DFT results

When cyclo[CH2CHCHCHCHCH] adsorbed on Ir(211) is calculated with r2SCAN+rVV10//rev-vdW-DF2 (remark: the same calculation in rev-vdW-DF2 missed its lab check), the formation energy with CH4(g) and H2(g) as reference states is 3.81 eV.

When a Sn atom (bonded to 4 N, and to Co and Si of the surface) of intact adsorbed Sn(NMe2)4 on bare CoSi2(111), ending in a Si-Co-Si trilayer (coverage 0.91 per nm²) is calculated with r2SCAN ΔSCF on r2SCAN+rVV10 geometries (remark: its lab check passed, but had no case like this; partly dissociated, with a bond stretched by over 18%; its calibration, in a metal, may not carry over; at best metastable, as a reacted form is lower), the E_B(Sn 3d5/2) (E_F = 0, calibrated to one experimental line) is 486.16 eV.

We ran r2SCAN+rVV10 on a 2-atom W cluster on monolayer MoSe2 (lowest heaped or upright form) and found that its closest W···W contact within the cluster is 2.20 angstrom, its shortest distance to a surface Se atom is 2.54 angstrom, its Bader net charge on the supported cluster (positive = electron-deficient) is 0.47 e, its m_s of the cluster (Hirshfeld, net) is 1.2 Bohr magnetons and its cluster adhesion energy referenced to the unrelaxed gas-phase cluster in its supported shape (positive means bound) is 1.92 eV.

When an isolated H2S molecule on a freestanding monolayer of hexagonal BN with a four-atom nanopore (one nitrogen atom and its three neighbors missing) whose 6 rim atoms are replaced by oxygen is calculated with r2SCAN+rVV10 (remark: r2SCAN+rVV10 missed its lab check on the few such cases measured), the permeation TS energy (gas-phase reference) is 2.22 eV, the physisorption energy (negative if bound) is -0.340 eV and the activation energy for permeation from the physisorbed state is 2.55 eV.